We ran MACE-MPA-0+D3(BJ) (machine-learned potential) on the neutral selenium vacancy (V_Se) (site 2 of 2) in trigonal Hf₅S₈Se₂ (P3m1, no. 156) (relative to the pure elements, supercell of 45 atoms) and found that its defect formation energy is 2.97 eV.
We ran OFR2 on neutral silicon on the tin site (Si_Sn) (next to 1 Ge, 1 Si and 2 Sn) in monoclinic Sn₅Ge₄Si₃ (Cm, no. 8) (relative to the pure elements, supercell of 36 atoms) (remark: doubtful: it includes the strain energy of another functional's geometry) and found that its defect formation energy is -0.23 eV.
We ran DFT (r2SCAN) on hexagonal Hf₄AlC₂Te (P6̄m2, no. 187) and found that its lattice constant a is 3.389 Å and its lattice constant c is 13.72 Å.
We ran DFT (r2SCAN) on the (100) surface of Fr2MgF4 (I4/mmm) (10.5 Å film) and found that its electron affinity is 0.98 eV.